Calculated properties

Task: estimate the r2SCAN+rVV10 result for C6H8BKN4 (Cmc2_1, No. 36).
Answer: constant-volume specific heat capacity at 298 K 0.998 kJ/(kg K)

Q: What does r2SCAN+U and HSE06 give for Y2MnCrO6 (P2_1/c, No. 14)?
A: The highest polar LO phonon frequency is 738 cm⁻¹.